According to DFT-r2SCAN, the (101) surface plane of MnCoSi2 (P21) has a γ_surf of 1.77 J/m².
At the DFT-r2SCAN level, Nb6AlBi (Pmma) shows a formation enthalpy of -0.10 eV per atom.
At the DFT-r2SCAN level, Mg2Zn2TeS3 (P-4m2) shows a ρ_calc of 3.60 g/cm3, an energy relative to competing phases of 53 meV atom⁻¹ and a cohesive energy per atom of 3.36 eV per atom.
According to r²SCAN+rVV10, CsRbSnGeI4Br2 (P21) has a G-modulus of 6 GPa and a tensile modulus of 16 GPa.